DFT results

| Compound | Symmetry | System | Theory | Result |
|---|---|---|---|---|
| TiCoGe | P63/mmc | - | DFT (PBEsol) | wavenumber of the lowest-lying optical phonon at the Brillouin zone centre (negative if imaginary) 62.53 cm⁻¹ |
| NaSrGeNbO6 | F-43m | on the lattice of NaSrSnNbO6 | DD-PBE0 | calculated direct gap Eg,dir 4.242 eV |
| Ti4CrMoNi2 | P4/mmm | - | DFT (r2SCAN) | density of electronic states g(E) within roughly 0.2 eV on either side of the Fermi level 0.878 states/eV per atom; Hill shear modulus 56.81 GPa; isotropic Young's modulus in the Voigt–Reuss–Hill (VRH) scheme 153.6 GPa; elastic stiffness c11 255.2 GPa; elastic stiffness c12 158.8 GPa; elastic stiffness c13 109.2 GPa |
| KCuC2N2 | R-3m | - | hybrid DFT (HSE06) | calculated direct gap Eg,dir 4.699 eV; harmonic average of the effective mass of holes over crystal directions 4.685 mₑ |